[HISS] Ge dangling bond back-bonded to three O atoms near the GeO2/Ge(001) interface, 3.7 Å into the amorphous GeO2 from interface 2, total charge 0, reaction: Ge• + HF → Ge-F + H (remark: one path at one site in one model; not checked against measurements): energy of the initial state relative to the neutral dangling bond alone and HF in the gas = -0.41 eV, energy of the final state relative to the neutral dangling bond alone and HF in the gas = 0.67 eV, reaction energy from separated reactants to separated products = 0.60 eV